Computed values

ordered Ta<sub>0.5</sub>Nb<sub>0.5</sub>Co<sub>3</sub> (P4/mmm, #123), at 12 gigapascals by PBE → dilatation ΔV/V -4.375 %
MgGa2SiO6 (P-6m2), at 3 GPa by PBE → dilatation ΔV/V -2.372 %